Simulation summary

| Formula | Space group | Case | Theory | Calculated energy band gap [eV] |
|---|---|---|---|---|
| NiCu2Sn4(001) | C2/m | thickness t = 10.3 Å | HSE06 | 0.00 |
| Ta2WMo2 | Fmm2 | (010) surface, 9.1 Å film | HSE06 | 0.00 |
| Co3IrAl2Ga2 | Pmmm | - | LDA | 0.00 |
| TiRu3Al2 | - | slab model of the (010) surface, approx. thickness: 13 Å, orientation: {110} (parent cubic basis), substitution: Ag for outermost Al | r²SCAN | 0.00 |